[PET-OMat-S (machine-learned potential)] Pd5In2Ge (space group Pbam, no. 55), (100) face, 8.4 Å thick: surface energy = 0.87 J/m2
[DFT (PBEsol)] Ta2NbCN2 (space group P3m1, no. 156), (11-20) face, 7.4 Å thick: surface energy = 3.20 J/m2
[r²SCAN+rVV10] VHfTaC3 (space group I4mm, no. 107), (100) face, 6.3 Å thick: surface energy = 3.58 J/m2
[HSE06 hybrid DFT] ZrPd2Cu (space group Pmmn, no. 59), (100) face, 9.1 Å thick (remark: doubtful: it includes the strain energy of another functional's geometry): surface energy = 1.62 J/m2